formula & symmetry & case & functional & remark & result \\
\hline
orthorhombic NiV₂O₆ & Amm2 & tungsten dopant on a vanadium site (W_{V}) (7-fold site), 1 out of 8 & MS-PBEl & - & calculated widest gap near the Fermi level 0.750 eV; calculated gap between filled and empty levels 0.052 eV \\
tetragonal FeNiZn₂ (110) & P4/mmm & film 3.7 angstroms in thickness & PBEsol & - & calculated band gap 0.00 eV \\
B5P2As2Sb & R3m & neutral As vacancy (site 2 of 2), 30-atom cell & r2SCAN & - & net spin moment of the cell 1 μB; largest spin moment on one atom 0.131 μB \\
rhombohedral Ca₄In₃ & R-3 & neutral calcium vacancy (VCa) (next to 2 Ca and 6 In), 28-atom supercell, In-rich conditions & PBEsol & - & formation energy -0.10 eV \\
MnP-type WP (110) & - & film 8.4 angstroms in thickness & BEEF-vdW & - & density of states within about 0.2 eV of the Fermi level 0.586 states/eV per atom \\
YbRh2 & Fd-3m & - & HSEsol & - & density of states within about 0.4 eV of the Fermi level 1.388 states/eV per atom; spin polarisation near the Fermi level -13.93 %; largest spin moment on one atom 0.099 μB \\
trigonal SrAu₂Ga₂Sn (11-20) & P-3m1 & film 6.8 angstroms in thickness & HSE06 & - & work function 3.70 eV \\
LaSc2Al3 & P4/mmm & (110) surface, 4.9 Å film & HSE12s+SOC & - & density of states within about 0.2 eV of the Fermi level 0.570 states/eV per atom \\
rhombohedral Y₂BiTe (11-20) & R-3m & film 6.6 angstroms in thickness & PBEsol & - & work function 3.50 eV \\
Zr2Ti2CrN5 & I4/mmm & - & r²SCAN+rVV10 & - & net magnetic moment 0.29 μB per atom \\
monoclinic CaAu₃Sn₃ (010) & P2₁/m & film 9.4 angstroms in thickness & r2SCAN & - & work function 4.13 eV \\
rhombohedral Co₃Ni & R-3m & - & HSE06 & doubtful: it includes the strain energy of another functional's geometry & formation energy -0.07 eV per atom \\